Simulation summary

Sr₂ScAuO₆ (Fm3̄m, No. 225), pressure: 3 GPa / PBEsol0 / computed smallest direct gap 4.019 eV
Cs₄Au₂BiP (Amm2, No. 38) / PBEsol / polycrystalline transverse sound velocity 0.883 km/s / ΘD (elastic) 87.87 K
SnBiSe₃ (R3̄, No. 148) / GW (G0W0 from HSE06) / computed smallest direct gap 0.822 eV
ZnSnAs₂ (Ama2, No. 40) / mBEEF (remark: doubtful: it includes the strain energy of another functional's geometry) / formation enthalpy -0.21 eV atom⁻¹; vs lab value: ZnSnAs2 (I-42d): formation enthalpy = -58.6 kJ/mol